DFT results

Dy2NiSi6 in Cmce by DFT-r2SCAN -> formation energy -0.60 eV atom⁻¹
MgBe2F6 in C2 by DFT-HSE06 -> calculated minimum direct band gap 9.68 eV, density ρ 2.08 g/cm^3, E_hull (compound itself excluded from the hull) 39 meV atom⁻¹